Simulation summary

Within HSE06, monoclinic gallium(III) sulfide (Cc) is found to have a calculated max. energy gap near E_F of 2.952 eV and a calculated E_gap (HOMO-LUMO) of 2.952 eV. Experimentally, it has a band gap of 3.2 eV. MnHgC4N4Se4 (I-4) was studied in N12, where its calculated max. energy gap near E_F equals 1.543 eV and its calculated E_gap (HOMO-LUMO) equals 1.543 eV. AuAlS2 (C2/c) was studied in HSE06, where its calculated max. energy gap near E_F equals 1.545 eV and its calculated E_gap (HOMO-LUMO) equals 1.545 eV. Within HSE06, substitutional Te on the Mg site in magnesium oxide (Fm-3m) (1 in 27) is found to have a calculated max. energy gap near E_F of 2.644 eV and a calculated E_gap (HOMO-LUMO) of 2.644 eV. Measurements on undoped MgO (cubic, Fm-3m) find a band gap of 7.5 eV. Ga4Al4NP7 (P1) was studied in HSE06, where its calculated max. energy gap near E_F equals 1.038 eV and its calculated E_gap (HOMO-LUMO) equals 1.038 eV. Substitutional Ta on the Hf site in GeHfO3 (R3m) (1 in 9) was studied in B3LYP, where its calculated max. energy gap near E_F equals 3.173 eV, its calculated E_gap (HOMO-LUMO) equals 2.062 eV, its total spin magnetic moment of the cell equals 1 Bohr magnetons and its maximum spin magnetic moment on a single atom equals 0.431 Bohr magnetons. Within HSE06, a neutral vacant F site in kononovite (NaMgSO4F) (32-atom cell) is found to have a calculated max. energy gap near E_F of 4.486 eV, a calculated E_gap (HOMO-LUMO) of 1.913 eV, a total spin magnetic moment of the cell of 1 Bohr magnetons and a maximum spin magnetic moment on a single atom of 0.061 Bohr magnetons. Within DD-RSH-CAM, yavapaiite-type SrGeP2O8 (C2/m) is found to have a calculated max. energy gap near E_F of 9.156 eV and a calculated E_gap (HOMO-LUMO) of 9.156 eV. A neutral H interstitial in Cd4ZnS3Se2 (Cm) (30-atom cell) was studied in HSE06, where its calculated max. energy gap near E_F equals 1.680 eV and its calculated E_gap (HOMO-LUMO) equals 0.000 eV. Within HSEsol, a neutral Sn-on-Si antisite (next to 2 C) in GeSi3C3Sn (C2) (32-atom cell) is found to have a calculated max. energy gap near E_F of 0.765 eV and a calculated E_gap (HOMO-LUMO) of 0.765 eV. N substituting for O in RbAgO2 (Pmmm) (1 in 16) was studied in HSE06, where its calculated max. energy gap near E_F equals 2.422 eV, its calculated E_gap (HOMO-LUMO) equals 2.422 eV, its total spin magnetic moment of the cell equals 1 Bohr magnetons and its maximum spin magnetic moment on a single atom equals 0.863 Bohr magnetons. Within HSE06, substitutional Lu on the Cd site in wurtzite cadmium selenide (1 in 18) is found to have a calculated max. energy gap near E_F of 1.571 eV and a calculated E_gap (HOMO-LUMO) of 0.000 eV. Experimentally, undoped CdSe (wurtzite, P63mc) has a band gap of 1.73 eV. A neutral Pt-on-Mg antisite in MgPt3O8 (R-3m) (48-atom cell) was studied in optPBE-vdW, where its calculated max. energy gap near E_F equals 1.303 eV and its calculated E_gap (HOMO-LUMO) equals 0.000 eV. Within DD-RSH-CAM, a neutral As-on-Al antisite (site 4 of 6) in In2Al6P5As3 (P3m1) (64-atom cell) is found to have a calculated max. energy gap near E_F of 0.559 eV and a calculated E_gap (HOMO-LUMO) of 0.559 eV. Substitutional I on the Te site (site 7 of 8) in Sb6SeTe8 (P3m1) (1 in 32) was studied in HSE06+D3(BJ), where its calculated max. energy gap near E_F equals 0.434 eV and its calculated E_gap (HOMO-LUMO) equals 0.000 eV. CrHfCN (Cm) was studied in HSE06, where its calculated max. energy gap near E_F equals 0.331 eV, its calculated E_gap (HOMO-LUMO) equals 0.331 eV and its maximum spin magnetic moment on a single atom equals 2.556 Bohr magnetons.